{"formula": "Pd3Ag3Sn2", "sg": "R-3m, #166", "xc": "PET-OMat-S (machine-learned potential)", "lowest zone-center optical phonon frequency (negative if imaginary) [cm-1]": 39.82}
{"formula": "MgGaInO4", "sg": "Imma, #74", "xc": "MACE-MPA-0+D3(BJ) (machine-learned potential)", "lowest zone-center optical phonon frequency (negative if imaginary) [cm-1]": 87.72}
{"formula": "GaNbC2", "sg": "P63mc, #186", "case": "cell parameters taken from GaVC2", "xc": "SevenNet-l3i5 (machine-learned potential)", "lowest zone-center optical phonon frequency (negative if imaginary) [cm-1]": 38.28}
{"formula": "Ba2SrTi3O9", "sg": "Cmmm, #65", "xc": "MACE-MPA-0+D3(BJ) (machine-learned potential)", "lowest zone-center optical phonon frequency (negative if imaginary) [cm-1]": -162.8}
{"formula": "WC-type niobium nitride", "xc": "PBEsol", "lowest zone-center optical phonon frequency (negative if imaginary) [cm-1]": 525.9}
{"formula": "CrB-type CaSi", "sg": "Cmcm", "xc": "PBEsol", "lowest zone-center optical phonon frequency (negative if imaginary) [cm-1]": 151.0}
{"formula": "BeSc3PS4", "sg": "P-43m", "xc": "PET-OMat-S (machine-learned potential)", "lowest zone-center optical phonon frequency (negative if imaginary) [cm-1]": 61.76}
{"formula": "hcp titanium", "case": "uniaxially strained by +1.5% along [0001]", "xc": "GFN1-xTB (tight binding)", "lowest zone-center optical phonon frequency (negative if imaginary) [cm-1]": 148.4}
{"formula": "CuSnS2", "sg": "P4mm, #99", "xc": "LDA", "lowest zone-center optical phonon frequency (negative if imaginary) [cm-1]": 65.18}
{"formula": "WMoSe4", "sg": "P-6m2, #187", "case": "+1.2% biaxial strain parallel to (0001)", "xc": "GFN1-xTB (tight binding)", "lowest zone-center optical phonon frequency (negative if imaginary) [cm-1]": 19.32}
{"formula": "WAl", "sg": "P-6m2, #187", "xc": "PBE", "lowest zone-center optical phonon frequency (negative if imaginary) [cm-1]": 178.2}
{"formula": "scandium fluoride", "sg": "Fm-3m, #225", "xc": "PBE", "lowest zone-center optical phonon frequency (negative if imaginary) [cm-1]": -210.5}
{"formula": "carbon dioxide", "sg": "P42/mnm, #136", "case": "under 4.5 GPa pressure", "xc": "PET-MAD-S 1.6 (machine-learned potential)", "lowest zone-center optical phonon frequency (negative if imaginary) [cm-1]": -328.1}
{"formula": "InSnTe2", "sg": "P4/mmm, #123", "case": "+1% biaxial strain parallel to (001)", "xc": "PBEsol", "lowest zone-center optical phonon frequency (negative if imaginary) [cm-1]": 29.29}
{"formula": "CuBaH3", "sg": "Pm-3m, #221", "xc": "PBEsol", "lowest zone-center optical phonon frequency (negative if imaginary) [cm-1]": 57.44}
{"formula": "Ge7Si", "sg": "P3m1, #156", "xc": "PET-MAD-S 1.6 (machine-learned potential)", "lowest zone-center optical phonon frequency (negative if imaginary) [cm-1]": 50.04}
{"formula": "ThNi2Ge2", "sg": "I4/mmm, #139", "xc": "PBEsol", "lowest zone-center optical phonon frequency (negative if imaginary) [cm-1]": 40.46}
{"formula": "Ni3Sb", "sg": "P63/mmc, #194", "case": "+1.5% biaxial strain parallel to (0001)", "xc": "PET-OMAD-S (machine-learned potential)", "lowest zone-center optical phonon frequency (negative if imaginary) [cm-1]": 97.48}
{"formula": "Li2AuAs", "sg": "Fm-3m, #225", "xc": "r2SCAN+D3(BJ)", "lowest zone-center optical phonon frequency (negative if imaginary) [cm-1]": 86.57}
{"formula": "WSi", "sg": "P-6m2, #187", "xc": "PET-OMat-S (machine-learned potential)", "lowest zone-center optical phonon frequency (negative if imaginary) [cm-1]": 319.6}
{"formula": "zinc-blende copper(I) bromide", "case": "+2% biaxial strain parallel to (001)", "xc": "GFN1-xTB (tight binding)", "lowest zone-center optical phonon frequency (negative if imaginary) [cm-1]": 160.8}
{"formula": "CsRbTiCl6", "sg": "F-43m, #216", "xc": "PBE", "lowest zone-center optical phonon frequency (negative if imaginary) [cm-1]": 34.44, "average electronic part of the relative permittivity": 3.014, "direction-averaged n(0)": 1.736, "linear birefringence (e-ray index minus o-ray index)": 0.000}
{"formula": "rock-salt indium nitride", "case": "+0.8% biaxial strain parallel to (001)", "xc": "RPBE", "lowest zone-center optical phonon frequency (negative if imaginary) [cm-1]": 195.0}
{"formula": "Cr2WMoN4", "sg": "P3m1, #156", "xc": "PET-OMat-S (machine-learned potential)", "lowest zone-center optical phonon frequency (negative if imaginary) [cm-1]": 60.90}
{"formula": "Co2VSi", "sg": "Fm-3m", "xc": "PET-OMat-S (machine-learned potential)", "lowest zone-center optical phonon frequency (negative if imaginary) [cm-1]": 193.0}
{"formula": "InAlN2", "sg": "P3m1, #156", "case": "cell parameters taken from InGaN2", "xc": "PBEsol", "lowest zone-center optical phonon frequency (negative if imaginary) [cm-1]": 145.9}
{"formula": "Ba2CaTeO6", "sg": "Fm-3m", "xc": "PBE", "lowest zone-center optical phonon frequency (negative if imaginary) [cm-1]": -57.20, "average electronic part of the relative permittivity": 3.968}
{"formula": "MoSiC2", "sg": "P3m1, #156", "case": "uniaxially strained by +1.5% along [0001]", "xc": "PET-OMat-S (machine-learned potential)", "lowest zone-center optical phonon frequency (negative if imaginary) [cm-1]": 160.5}
{"formula": "ZnSiN2", "sg": "R3m", "case": "+1.6% biaxial strain in the (0001) plane", "xc": "PBEsol", "lowest zone-center optical phonon frequency (negative if imaginary) [cm-1]": 158.0}
{"formula": "AlGa3P4", "sg": "P-43m", "case": "+3% biaxial strain in the (001) plane", "xc": "PBEsol", "lowest zone-center optical phonon frequency (negative if imaginary) [cm-1]": 97.45}
{"formula": "KNaAl2Te4", "sg": "I422, #97", "xc": "PBEsol", "lowest zone-center optical phonon frequency (negative if imaginary) [cm-1]": 48.44, "average electronic part of the relative permittivity": 7.269, "direction-averaged n(0)": 2.696}
{"formula": "CeMg2Si2-type BaPd2As2", "xc": "PET-OMat-S (machine-learned potential)", "remark": "doubtful: it relaxed to a cell whose proportions differ from the given one's by over 8%", "lowest zone-center optical phonon frequency (negative if imaginary) [cm-1]": 77.05}